DFT results

revPBE run on rhombohedral Ni3S2 finished: density of states within about 0.2 eV of the Fermi energy = 0.452 states/eV per atom